Calculated properties

When H3PO4 attack on SiF3-CH2SiH3 (a cluster representing SiC or SiCO) in water leading to Si–C cleavage (3 further explicit waters, etchant at 1 mol/L, an alternative to the lowest path found, associative path) is calculated with ωB97M-V/C-PCM//B3LYP-D4 (remark: this method missed its lab check), the activation free energy at 25 °C (largest rise from the reactants or any earlier minimum) is 166.1 kJ/mol.
When the ligand transfer O* + COF2 → O-COF* + F*, which hands F to a top Al atom (originally bonded to 3 O) on bare amorphous Al2O3 surface (1.11 nm² cell) is calculated with r²SCAN+rVV10 (remark: not checked against measurements; a higher saddle may lie on the way; one patch of a glass that a learned potential made; the saddle covers only a later part of the step; the saddle covers only part of the step), the reverse activation energy is 1.13 eV.
We ran HSE06 ΔSCF on r²SCAN+rVV10 geometries on a surface O atom (bonded to 2 Si, and to Al of the adsorbate; 0.1 Å above the adsorbate-free surface's top heavy atom) beside intact adsorbed AlCl3 on α-cristobalite SiO2(101) containing 4.9 Si–H bonds per nm² (coverage 0.61 per nm²) (remark: its lab check passed, but had no case like this) and found that its BE(O 1s) relative to E_vac of the surface prior to adsorption (single-line experimental calibration) is 538.95 eV and its EB(O 1s) − EB(substrate O 1s) is 1.32 eV.
We ran DLPNO-CCSD(T)/CBS//B3LYP-D4 plus ωB97M-V/SMD solvation on Ti-N scission by OH⁻ at an oxidized Ti nitride surface (aqueous, cluster model TiF3-NH2) (3 further explicit waters, etchant at 1 mol/L, hydrolysis) (remark: this method missed its lab check; the metal has fewer neighbors than in many solids, so may react far more easily than its film; the metal may hold too few waters; ωB97M-V's barriers on metals are below measured ones) and found that its activation free energy at 25 °C (largest rise from the reactants or any earlier minimum) is 34.4 kJ/mol and its log10(k_Eyring/s⁻¹) per bond at 25 °C with 1 mol/L etchant is 6.8.
We ran ωB97M-V/SMD//B3LYP-D4 on the aqueous cleavage of the Si-O bond of SiF3-OAl(OH)3⁻ (a cluster model of a silicate of Al) by OH⁻ (3 further explicit waters, etchant at 1 mol/L, associative path) (remark: this method missed its lab check; continuum solvation is poor at so high a charge; includes the metal's uptake of water; the metal may hold too few waters; forms with a further bridge, which can be much lower, were left out) and found that its electronic energy change from the isolated reactants to intermediate 3 (adduct) is -92.1 kJ/mol, its electronic energy of the fourth transition state relative to the separated reactants (Si-O forms) is -70.0 kJ/mol, its electronic energy of the adduct formed as the fourth intermediate, taking the reactants at infinite separation as zero is -91.4 kJ/mol, its ΔE_elec(TS5), H transfer, referenced to separated reactants is -87.8 kJ/mol, its electronic energy of adduct intermediate I5 measured from the separated-reactant limit is -104.6 kJ/mol and its ΔEel of the sixth saddle point vs. separated reactants, Si-O breaks is -84.3 kJ/mol.
When a C atom (bonded to H and C, and to O of the surface) of intact adsorbed C2H2 on OH-terminated m-HfO2(-111) (terminal OH: 2.3 nm⁻², bridging OH: 2.3 nm⁻²) (coverage 0.76 per nm²) is calculated with PBEsol ΔSCF on r²SCAN+rVV10 geometries (remark: not checked against measurements; a bond of the surface opens), the C 1s CLS vs. gaseous C2H2 (C site bonded to H and C) is -0.96 eV.
When the 13 O atoms (those within 4 Å of the defect) at an O vacancy holding one H (charge -1; as H on metal; the missing O was bonded to 2 Ga and 1 Zn; nearest metals Zn at 1.6 Å, Ga at 1.7 Å, Ga at 1.9 Å, Ga at 3.2 Å and Ga at 3.2 Å) in amorphous multicomponent oxide with In, Ga and Zn cations in a mole ratio of 1:4:1 is calculated with DFT-r2SCAN (remark: not checked against measurements; a learned potential made the glass; metals trap two of the electrons, and in HSE06 such forms are almost never as stable as charge +1; without the cell's charged background, about 0.2 eV higher per unit of positive charge), the initial-state ⟨EB(defect) − EB(no defect)⟩ for the O 1s level of the same atoms is -0.15 eV.
When an m-Hf0.5Zr0.5O2 (011) slab in vacuum (P21/c, 8 cation layers) (Hf and Zr in alternate planes, with 3 NH3 taken up on each face per 38 Å² cell) is calculated with r²SCAN+rVV10 (remark: not checked against measurements; sensitive to the arrangement of H), the relaxation of the metal-layer spacing d_7,8 compared with the bulk crystal (first layer on the side with the higher vacuum energy level) is -2.6 %.
When a Cl atom (in AlCl2; bonded to Al) of the adsorbed product of the step O-H* + AlCl3 → O-AlCl2* + HCl on hydroxylated monoclinic ZrO2(001), with 7.5 bridging OH per nm² (coverage 0.93 per nm²) is calculated with r²SCAN ΔSCF on r²SCAN+rVV10 geometries (remark: not checked against measurements; the product may have lower forms), the EB(Cl 2p3/2) − EB(Cl 2p3/2, Cl bonded to Al in AlCl3 gas) is -3.04 eV, the initial-state component of the Cl 2p3/2 binding energy shift with respect to Cl bound to Al in gaseous AlCl3 is -1.92 eV and the screening contribution to the Cl 2p3/2 binding energy shift with respect to Cl bound to Al in gaseous AlCl3 is -1.12 eV.
We ran DFT-r2SCAN on a complex of silicon on the indium site and an oxygen vacancy in cubic In2O3 (charge +3, C1 symmetry, atom: the defect's Si, with 4 O as neighbours) and found that its highest single-atom vibrational wavenumber with all other atoms frozen is 623 cm⁻¹, its Einstein-oscillator wavenumber ν̃_E for one atom vibrating along its second-stiffest axis in an otherwise rigid lattice is 597 cm⁻¹ and its ν̃_E (softest axis, all other atoms fixed) is 511 cm⁻¹.
When the third transition state in the aqueous cleavage of the Si-O bond of Si(CH3)2(OH)-OSiH3 (a cluster model of a low-k organosilicate) by HF with HCl (3 further explicit waters, etchant at 1 mol/L, its parts already together, associative path; at this point: Si-O breaks and H transfer) is calculated with ωB97M-V/SMD//B3LYP-D4, the Wiberg bond index of the Si–O bond to the leaving group is 0.20, the IAO partial charge of the central Si is 1.74 e and the leaving O atom charge (IAO) is -0.87 e.
When the cleavage of CH3CHCH* into CH3CCH* and H* on the Al/Cu-terminated (101) surface of θ-phase CuAl2 is calculated with rev-vdW-DF2 (remark: not checked against measurements), the ΔE_rxn (species adsorbed separately) is 0.21 eV.
When a Zn atom (bonded to 4 O; to 3 O without the defect; 3.80 Å from the defect) at interstitial H (charge -1; as a hydroxyl; nearest metals Ga at 2.4 Å, Ga at 2.4 Å, Ga at 2.7 Å, Zn at 2.8 Å and Ga at 3.1 Å) in amorphous Ga-Zn-O with Ga:Zn = 2:1 is calculated with LAK on r²SCAN geometries (remark: such values missed their lab check; a learned potential made the glass; metals trap two of the electrons; includes a lasting rearrangement of the glass), the ⁶⁷Zn quadrupole coupling C_Q (eQV_zz/h) is 20.3 MHz.
We ran rev-vdW-DF2 on the reaction Ru(EtCp)(dmpd)(g) + 13/3 HCHO(g) → Ru(s) + 7 C2H2(g) + 13/3 CO(g) + 22/3 H2(g) (dmpd: 2,4-dimethylpentadienyl) (remark: this method missed its lab check, putting depositions too far uphill) and found that its ΔEel for the reaction is 19.19 eV, its Gibbs reaction energy at 200 °C, all gases at 1 bar each is 7.87 eV, its Gibbs reaction energy at 300 °C, all gases at 1 bar each is 5.93 eV and its Gibbs reaction energy at 400 °C, all gases at 1 bar each is 3.97 eV.
We ran rev-vdW-DF2 on the band of the symmetric N-C stretch of CH3 bonded to N (one mode per cell) at the reacting site before the step SiMe3* → SiMe2* + Me* (earlier: SiMe3(NMe2) dissociates at its bond to NMe2) on adsorbate-free Ir(111) (1.0 nm² cell) (remark: not checked against measurements) and found that its integrated IR absorption intensity per cell, polarised along the surface normal is 3.4 km/mol.
When the reaction Sn(dmae)2* + Hdmae(g) → Sn(dmae)3* + H* (on O) (dmae = 2-dimethylaminoethoxide) at a top Sn atom (originally bonded to 5 O) on uncovered (110) surface of SnO2 in the rutile structure (1.29 nm² cell) is calculated with rev-vdW-DF2//r²SCAN+rVV10 (remark: not checked against measurements; a state may be metastable; crowded by its periodic images; sensitive to the slab's thickness; the last uptake includes an O atom's return to its site), the ΔE of ligand uptake is -2.13 eV.
When a shorted BaTiO3-based FeCAP (P4mm phase, (001) orientation) with Pt(001) electrodes (17 cation planes thick, ending in TiO2, fcc Pt strained to fit the film, abrupt single-domain model, with Sn in place of all the outermost cations at its top interface, polarized toward the top interface) is calculated with r²SCAN+rVV10 (remark: not checked against measurements), the out-of-plane electric field in the film (negative when opposite to the polarization) is 3.4 MV/cm.
When SiH3SiHSiH3 on Si-terminated PtSi(011) (cell axes b < a < c) pre-covered with 5.1 F/nm² (1.58 nm² cell) is calculated with optB88-vdW//rev-vdW-DF2 (remark: the same calculation in rev-vdW-DF2 missed its lab check on clean surfaces), the formation energy (reference species: SiH4(g), H2(g)) is -0.48 eV and the weakening of adsorption relative to the clean surface (positive if weaker) is 0.71 eV.
We ran r²SCAN+rVV10 on HCl/hexagonal La2O3(0001) at 11.6 HCl nm⁻², from the clean surface (1.20 nm² cell) (remark: a rebuilt layer, which a real surface needn't reach) and found that its Bader charge state (average net charge) of newly added H attached to 1 O is 0.57 e and its d(H-O), mean for added H bonded to 1 O is 0.971 Å.
When the elementary step NH3* → NH2* + H* on Rh(211) precovered with 1.7 cyclopentadienyl groups per nm² (1.78 nm² cell) is calculated with harmonic transition-state theory on rev-vdW-DF2 (remark: this method missed its lab check on clean surfaces' barriers; the search may have missed a lower arrangement of the layer; any barrier to entering the layer is left out), the log10 of the unblocked reaction probability per gas-surface encounter at 300 °C (no blocking by the layer) is -0.8.
We ran HSE06 on r²SCAN geometries on an O atom (bonded to 1 In and 2 Zn; 2.89 Å from the defect) at an O vacancy holding one H (charge +1; as H on metal; the missing O was bonded to 2 In and 1 Zn; nearest metals In at 2.1 Å, Zn at 2.5 Å, Zn at 2.6 Å, In at 2.7 Å and Zn at 3.2 Å) in amorphous In-Ga-Zn oxide (In:Ga:Zn = 2:1:2) (remark: such values missed their lab check; a learned potential made the glass) and found that its ¹⁷O quadrupole coupling constant (C_Q) is 5.50 MHz.
We ran G0W0@ωB97X-D3(BJ)//ωB97X-D3(BJ) on gaseous SiH2(iBu) (name: dihydrido(isobutyl)silicon) (remark: not checked against measurements) and found that its ionisation energy of occupied level 7, counted from the highest, degenerate levels grouped is 12.8 eV, its ionisation energy of occupied level 8, counted from the highest, degenerate levels grouped is 13.8 eV, its ionisation energy of occupied level 9, counted from the highest, degenerate levels grouped is 14.6 eV, its ionisation energy of occupied level 10, counted from the highest, degenerate levels grouped is 15.2 eV, its ionisation energy of occupied level 11, counted from the highest, degenerate levels grouped is 15.8 eV and its ionisation energy of occupied level 12, counted from the highest, degenerate levels grouped is 16.8 eV.
We ran r²SCAN+rVV10//rev-vdW-DF2 on the reaction Al(CH3O)(CH3)* → Al(CH3)* + CH3O* on Al-terminated D0₂₃-ZrAl3(110) (remark: the same calculation in rev-vdW-DF2 missed its lab check) and found that its activation barrier relative to the adsorbed reactant is 0.61 eV.
When the elementary step N2O* → NO* + N* on CH2CHCH2-covered Mo(110) with 2.7 preadsorbed CH2CHCH2 per nm² (1.12 nm² cell) is calculated with harmonic transition-state theory on optB88-vdW//rev-vdW-DF2 (remark: the same calculation in rev-vdW-DF2 missed its lab check on clean surfaces' barriers; an adsorbed state may be short-lived; it may split as it lands), the log10(kf/s⁻¹) at 200 °C is 7.6, the log10(kf/s⁻¹) at 300 °C is 8.5 and the log10(kf/s⁻¹) at 400 °C is 9.2.